| Compound | Symmetry | Case | Method | Remark | Result | observed |
|---|---|---|---|---|---|---|
| cubic HgF₂ | - | keeping the CdF₂ lattice | PBEsol | - | Poisson's ratio (Voigt–Reuss–Hill average) 0.404; isotropic aggregate V_P 4.410 km/s; isotropic aggregate V_S 1.771 km/s; Debye temperature from elastic wave velocities 252.8 K | - |
| AlPO4 | I-4 | - | PBEsol | doubtful | Poisson's ratio (Voigt–Reuss–Hill average) 0.088 | AlPO4 (α-quartz type, P3121): Poisson's ratio = 0.09 (298 K, Hill average from single-crystal constants, ultrasonic pulse) |